| Crystal | Case | Theory | Remark | Result |
|---|---|---|---|---|
| reaction MoH2(cyclo[C(CH2CH2)CHCHCHCH])(EtCp)* → MoH2(EtCp)* + cyclo[C(CH2CH2)CHCHCHCH]* on Mo(110) | - | optB88-vdW//rev-vdW-DF2 | this method puts whole depositions too far uphill | reaction energy (each species adsorbed separately) -0.48 eV |
| reaction dmpd* → CH3C(CH2)CHC(CH2)CH2* + H* on Ru(10-15) | dmpd: 2,4-dimethylpentadienyl | rev-vdW-DF2 | not checked against measurements | reaction energy (each species adsorbed separately) -0.07 eV |
| hfac ligand loss from Rh(hfac)(CO)* to give Rh(CO)* and hfac* on Rh(211) | hfac: hexafluoroacetylacetonate | RPBE//rev-vdW-DF2 | this method puts whole depositions too far uphill | reaction energy (each species adsorbed separately) 0.34 eV |
| decomposition of adsorbed CH₃C(C)NC to adsorbed CH₃CC and adsorbed CN on Al/Co-terminated CoAl(110) | - | RPBE//rev-vdW-DF2 | not checked against measurements; the program warned about an electronic state | reaction energy (each species adsorbed separately) -0.03 eV |
| reaction Al(N(CH3)3)* → Al* + N(CH3)3* on Al-terminated θ-CuAl2(001) | - | RPBE//rev-vdW-DF2 | this method puts whole depositions too far uphill | reaction energy (each species adsorbed separately) 0.09 eV |
| reaction Ir(MeCp)(cod)* → Ir(MeCp)* + cod* on Ir(111) | cod: 1,5-cyclooctadiene | rev-vdW-DF2 | this method puts whole depositions too far uphill | reaction energy (each species adsorbed separately) -2.14 eV |
| Cl atom transfer from adsorbed SiClCH₂CHCH₂ to the Si-terminated CoSi₂(111) surface, leaving SiCH₂CHCH₂* | - | rev-vdW-DF2 | not checked against measurements | reaction energy (each species adsorbed separately) 0.17 eV |
| amorphous SiO₂ with 4.1 OH/nm² | reaction O-H* + SiH2(NEt2)2 → O-SiH(NEt2)2* + H2 (SiH2(NEt2)2 = bis(diethylamino)silane), in-plane cell area 1.45 nm² | HSE06-D3(BJ)//r2SCAN+rVV10 | not checked against measurements; one patch of a glass that a learned potential made; the slab has a lower form | reaction energy (from the separated reactants to the adsorbed products) -2.04 eV; reaction energy (from the separated reactants to the separated products) -1.96 eV; desorption energy of the gaseous product 0.08 eV |
| clean IrO₂(110) slab | etch step ClF3(g) → ClF (near the surface, with no covalent bond to it) + 2 F (each on 1 Ir) (ClF3 breaking its Cl-F bond), 1.20 nm² slab cell | r2SCAN+rVV10 | not checked against measurements; a structure isn't fully relaxed | reaction energy (from the separated reactants to the product) -5.23 eV |
| TiN(100) (clean surface) | reaction Ru(EtCp)2 → C14H17Ru* + H* (by C-H scission, on the surface's metal atoms; Ru(EtCp)2 = bis(ethylcyclopentadienyl)ruthenium) at a full inhibitor layer of 1,3-dimethylimidazol-2-ylidene (bound by IMe → C5H7N2* + ½ H2; 3.4 per nm²), less one molecule per cell,, in-plane cell area 1.78 nm² | optB88-vdW//r2SCAN+rVV10 | not checked against measurements; other bonds change too | reaction energy (from the separated reactants to the adsorbed products) 0.02 eV |
| the reaction Cu(C2H5)* → Cu* + C2H5* on Cu(111) | - | optB88-vdW//rev-vdW-DF2 | this method puts whole depositions too far uphill | reaction energy (each species adsorbed separately) 0.36 eV |
| dissociation of adsorbed CH₃NCCH into adsorbed CH₃N and CHC on the Al-terminated RuAl(100) surface | - | optB88-vdW//rev-vdW-DF2 | not checked against measurements | reaction energy (each species adsorbed separately) 0.56 eV |
| CH₃I* ⟶ CH₃* + I* dissociation on the mixed Ru/Si-terminated (110) facet of RuSi (CsCl type) | - | optB88-vdW//rev-vdW-DF2 | not checked against measurements | reaction energy (each species adsorbed separately) -0.77 eV |
| amorphous Al2O3 with 7.2 OH per nm² | reaction OH* + MeSH → SMe* + H2O (MeSH = methanethiol), 1.11 nm² cell | r2SCAN+rVV10 | not checked against measurements; one patch of a glass that a learned potential made; the gaseous product is hardly bound there; the product isn't quite the equation's; the slab has a lower form | reaction energy (from the separated reactants to the adsorbed products) 0.17 eV |
| amorphous HfO2 with 6.7 OH per nm² | reaction [C2H5S]* + HfCp(NMe2)3 → NMe2* + [C2H5S]Hf(C5H5)(NMe2)2 (HfCp(NMe2)3 = (cyclopentadienyl)tris(dimethylamido)hafnium) at a full inhibitor layer of ethanethiol (bound by EtSH + OH* → C2H5S* + H2O; 3.3 per nm²), 1.19 nm² cell | r2SCAN+rVV10 | not checked against measurements; one patch of a glass that a learned potential made; the separated products may be too high | reaction energy (from the separated reactants to the separated products) 0.00 eV |
| H₂_ads + Br_ads -> HBr_ads + H_ads on t-MoSi₂(112) (Si-terminated) | - | RPBE//rev-vdW-DF2 | not checked against measurements | reaction energy (each species adsorbed separately) 0.83 eV |
| decomposition of adsorbed Al(C₂H₅)F₂ to adsorbed AlF₂ and adsorbed C₂H₅ on Al/Ni-terminated NiAl(110) | - | RPBE//rev-vdW-DF2 | this method puts whole depositions too far uphill | reaction energy (each species adsorbed separately) 0.65 eV |
| bond scission in CNH₂* to give NH₂* and C* on a δ-Ni₂Si(100) slab terminated by Ni atoms (bulk cell with b < a < c) | - | RPBE//rev-vdW-DF2 | not checked against measurements | reaction energy (each species adsorbed separately) -0.03 eV |
| decomposition of adsorbed Al(C₂H₅)₃ to adsorbed Al(C₂H₅)₂ and adsorbed C₂H₅ on Al/Sc-terminated Al₃Sc(111) | - | RPBE//rev-vdW-DF2 | this method puts whole depositions too far uphill | reaction energy (each species adsorbed separately) -0.36 eV |
| the reaction CH3Cl* → CH3* + Cl* on Sc/Si-terminated ScSi(010) (axes c < a < b) | - | r2SCAN+rVV10//rev-vdW-DF2 | not checked against measurements; the program warned about an electronic state | reaction energy (each species adsorbed separately) -2.85 eV |
| Si(100) 2×1 with both atoms of every dimer bearing one H | etch step (*Si)2(*SiH)SiF + F2(g) → (*Si)(*SiH)SiF2 + *SiF (F2 breaking the Si-Si back bond), 1.18 nm² slab cell | RPBE//r2SCAN+rVV10 | not checked against measurements | reaction energy (from the separated reactants to the product) -6.21 eV |
| bare W(110) slab | reaction HfCp(NMe2)3 → C11H22HfN3* + H* (by C-H scission; HfCp(NMe2)3 = (cyclopentadienyl)tris(dimethylamido)hafnium) at a full inhibitor layer of methanethiol (bound by MeSH → CH3S* + ½ H2; 8.1 per nm²), in-plane cell area 1.48 nm² | rev-vdW-DF2//r2SCAN+rVV10 | not checked against measurements; a product has no bond to the surface, and might desorb | reaction energy (from the separated reactants to the adsorbed products) 1.29 eV |
| β-Si3N4(0001) with 6.0 OH and 6.0 NH per nm² | reaction O-H* + Ru(chd)(CO)3 → O-Ru(CO)3(chd·H)* (Ru(chd)(CO)3 = tricarbonyl(1,3-cyclohexadiene)ruthenium), 1.50 nm² cell | r2SCAN+rVV10 | not checked against measurements; the slab has a lower form | reaction energy (from the separated reactants to the adsorbed products) -0.11 eV |
| (001)-oriented tetragonal SrTiO₃ with a clean SrO-terminated surface | etch step *OH + *OH → *O + H2O(g) (H2O forming from OH and a neighbouring OH; once the site has reacted with 2 HCl), 1.21 nm² slab cell | HSE06-D3(BJ)//r2SCAN+rVV10 | not checked against measurements; the initial surface may have a lower form; the product is barely a minimum | reaction energy (to the adsorbed products, before desorption) 0.49 eV |
| amorphous TiO₂ with 4.1 OH/nm² | reaction [C2H5O]* + Ru(EtCp)2 → EtCp* + [C2H5O]Ru(EtCp) (Ru(EtCp)2 = bis(ethylcyclopentadienyl)ruthenium) at a full inhibitor layer of ethanol (bound by EtOH + OH* → C2H5O* + H2O; 4.1 per nm²), in-plane cell area 1.46 nm² | rev-vdW-DF2//r2SCAN+rVV10 | not checked against measurements; one patch of a glass that a learned potential made | reaction energy (from the separated reactants to the separated products) 2.44 eV |
| the reaction Si3H8* → SiH3SiH2SiH2* + H* on Si-terminated C54-TiSi2(111) precovered with 10.3 Cl per nm² | 1.36 nm² cell | rev-vdW-DF2 | not checked against measurements; the surface itself rearranges; the layer rearranges into a lower form than its reference; an adsorbed state may be short-lived; it may split as it lands; the layer has a lower arrangement that the search missed; may include a further rebuilding of the surface | reaction energy (each species adsorbed separately) 0.22 eV |
| amorphous SiO2 with one OH group to six Si (modelled as Si36O75H6) | reaction Si-OH + HCl → Si-Cl + H2O of one molecule with one Si-OH bond, at one 1.62 Å bond picked as typical, with the attacked Si bonded to 4 O, and the leaving O to 1 H and 1 Si at an angle of 115° to the bond | PBE0-D3(BJ) on r2SCAN+rVV10 geometries | the same calculation in r2SCAN+rVV10 missed its lab check on reaction energies; the glass is a bond-switching model | reaction energy (from the free gas and the empty glass, with the by-product removed to the gas, negative if favourable) 0.23 eV |
| amorphous SiCN:H with a hydrogen content of 21 at.% (simulation cell Si₄₆N₃₂C₂₆H₂₈) | reaction Si-H + H2O → Si-OH + H2 of one molecule with one Si-H bond, local environment of one 1.49 Å bond selected for an energetically low transition state: target Si linked to 1 H, 1 N and 2 C, outgoing H to 1 Si | r2SCAN on r2SCAN+rVV10 geometries | the same calculation in r2SCAN+rVV10 missed its lab check on reaction energies; the glass is a bond-switching model; this glass's gap and easiest reactions may be those of defects | reaction energy (from the free gas and the empty glass, with the by-product removed to the gas, negative if favourable) -0.94 eV |
| B- and P-doped silica glass with B:P:Si = 3:2:14 (simulated as Si₂₈B₆P₄O₇₅) | reaction P-O + NH3 → P-NH2 + H-O of one molecule with one P-O bond, at one 1.58 Å bond picked for a low transition state and for a low product, with the attacked P bonded to 4 O, and the leaving O to 1 P and 1 Si at an angle of 122° to the bond | r2SCAN+rVV10 | this method missed its lab check on reaction energies; the glass is a bond-switching model; other bonds change too | reaction energy (from the free gas and the empty glass, negative if favourable) -0.69 eV |
| hydrogenated amorphous SiC with 42 atomic percent hydrogen (simulated as Si₄₀C₄₄H₆₀) | reaction Si-H + NH3 → Si-NH2 + H2 of one molecule with one Si-H bond, at one Si–H bond of length 1.5 Å chosen for an energetically low product, with nearest neighbours 1 H and 3 C for the attacked atom and 1 Si for the leaving atom | PBE0-D3(BJ) on r2SCAN+rVV10 geometries | the same calculation in r2SCAN+rVV10 missed its lab check on reaction energies; the glass is a bond-switching model | reaction energy (from the free gas and the empty glass, with the by-product removed to the gas, negative if favourable) -0.39 eV |
| H atom transfer from adsorbed SiH₂N(CH₃)₂ to the Si-terminated NbSi₂(101̄2) surface, leaving SiHN(CH₃)₂* | - | RPBE//rev-vdW-DF2 | not checked against measurements | reaction energy (each species adsorbed separately) -0.05 eV |
| decomposition of the HCl adsorbate to Cl and H adatoms on mixed Ni/Si-terminated NiSi(111) | - | optB88-vdW//rev-vdW-DF2 | not checked against measurements | reaction energy (each species adsorbed separately) -1.92 eV |